Computed values

Crystal, Space group, Case, Theory, Mobility of holes at 300 K by AMSET along the second-best axis [cm²/(V s)], Share of polar phonons in the pure crystal's scattering of holes at 300 K [%], Rate at which polar phonons scatter holes in the pure crystal at 300 K [per ps], Mobility with 10¹⁹ holes per cm³ at 300 K by AMSET [cm²/(V s)], Conductivity with 10¹⁹ holes per cm³ at 300 K by AMSET [S/cm], Peak power factor with holes at 300 K by AMSET along the best axis [μW/(cm K²)]
Ag16InAl7B8O32, I-4, "temperature: 300, carriers: holes, doping: 19", r2SCAN meta-GGA, 0.0, 82, 178.5, 1, 1, 1.4